Simulation summary

Ba2SrPbTe4 in Pmma, temperature: 600, bands: hse06, doping: 21 by Boltzmann transport with scattering in proportion to the density of states (r²SCAN's bands fitted to HSE06's, with spin-orbit coupling) → S (n-type, 10²¹ cm⁻³, 600 K, 1/τ ∝ DOS) -47 μV K⁻¹, S (p-type, 10²¹ cm⁻³, 600 K, 1/τ ∝ DOS) 88 μV K⁻¹
rhombohedral As₂S₃ in R3c, temperature: 600, bands: hse06, doping: 21 by Boltzmann transport with scattering in proportion to the density of states (r²SCAN's bands fitted to HSE06's, with spin-orbit coupling) → S (n-type, 10²¹ cm⁻³, 600 K, 1/τ ∝ DOS) -114 μV K⁻¹
rhombohedral AgScSe₂ in R-3m, temperature: 600, bands: hse06, doping: 21 by Boltzmann transport with scattering in proportion to the density of states (r²SCAN's bands fitted to HSE06's, with spin-orbit coupling) → S (n-type, 10²¹ cm⁻³, 600 K, 1/τ ∝ DOS) -115 μV K⁻¹, S (p-type, 10²¹ cm⁻³, 600 K, 1/τ ∝ DOS) 24 μV K⁻¹
orthorhombic O₂Sr in Pna2₁ by Boltzmann transport with scattering in proportion to the density of states (r²SCAN's bands fitted to HSE06's, with spin-orbit coupling) → S (n-type, 10²¹ cm⁻³, 600 K, 1/τ ∝ DOS) -207 μV K⁻¹, S (p-type, 10²¹ cm⁻³, 600 K, 1/τ ∝ DOS) 196 μV K⁻¹
cubic MgS₂ in Pa-3, temperature: 600, bands: hse06, doping: 21 by Boltzmann transport with scattering in proportion to the density of states (r²SCAN's bands fitted to HSE06's, with spin-orbit coupling) → S (n-type, 10²¹ cm⁻³, 600 K, 1/τ ∝ DOS) -94 μV K⁻¹, S (p-type, 10²¹ cm⁻³, 600 K, 1/τ ∝ DOS) 111 μV K⁻¹
triclinic Co₂Ge₅Li₃Ni₃ScTi₄ in P1 by Boltzmann transport with scattering in proportion to the density of states (r²SCAN's bands fitted to HSE06's, with spin-orbit coupling) → S (n-type, 10²¹ cm⁻³, 600 K, 1/τ ∝ DOS) -84 μV K⁻¹, S (p-type, 10²¹ cm⁻³, 600 K, 1/τ ∝ DOS) 120 μV K⁻¹
cubic AgCa₂H₆Re in Fm-3m, temperature: 600, bands: hse06, doping: 21 by Boltzmann transport with scattering in proportion to the density of states (r²SCAN's bands fitted to HSE06's, without spin-orbit coupling) → S (n-type, 10²¹ cm⁻³, 600 K, 1/τ ∝ DOS) -50 μV K⁻¹, S (p-type, 10²¹ cm⁻³, 600 K, 1/τ ∝ DOS) 253 μV K⁻¹